Calculated properties

Within RPA, on RPBE's structures, the (001) surface of Ta4Ir5Ga (space group P2/m, #10) (sites: 1) is found to have an adsorption energy ΔE_ads of H at the random-phase approximation (RPA) level of -0.38 eV.